crystal	symmetry	system	theory	remark	result
lead cadmium telluride PbCdTe2	P3m1, #156	-	r2SCAN	-	mean atomic volume 40.9 Å^3/atom
hafnium antimonide Hf5Sb	Cmmm, #65	at a pressure of 0.5 GPa	r2SCAN	-	unit cell dimension a 4.331 angstrom; lattice constant b 14.04 angstrom; lattice constant c 4.275 angstrom; crystal density 12.96 g/cm3; average distance from each atom to its closest neighbor 3.043 angstrom; average nearest-neighbor distance at the 12-coordinate Hf site 3.130 angstrom
Nb2Na2SeS5	Cm, #8	-	SevenNet-0 (machine-learned potential)	-	mean atomic volume 20.3 Å^3/atom
molybdenum trisulphide (MoS3)	Pnma, #62	-1.2% (001) biaxial strain	r2SCAN+rVV10	-	computed E_g (direct) 1.232 eV
PbGe4SiN8	I-4, #82	-	PBEsol	without LO-TO splitting	maximum zone-center phonon frequency (no LO-TO splitting) 869 cm-1
Ta-Mo-W-Cu compound Ta6MoW4Cu	Imm2, #44	-	HSE06	-	formation energy from the elements -0.03 eV per atom
V-W-Ru compound V5WRu4	P4/mmm, #123	-	MACE-MPA-0 (machine-learned potential)	without LO-TO splitting	maximum zone-center phonon frequency (no LO-TO splitting) 305 cm-1
PdTe2Br6	P-1	at 6 GPa	MS-B86bl	-	electron band mass 0.47 mₑ